Calculated properties

optB86b-vdW predicts that a bilayer of GaSe-type Ga2SSe (Se-Ga-Ga-S from the bottom) on PtSe2 in AbC BccB stacking (sites lettered from the bottom, anions in capitals, strained to a common lattice) (remark: not checked against measurements; sensitive to the choice of valence shells) has an energy relative to AbC AbbA stacking of 2.25 meV per unit cell and a spacing of the atomic planes bounding the van der Waals gap of 3.152 Å.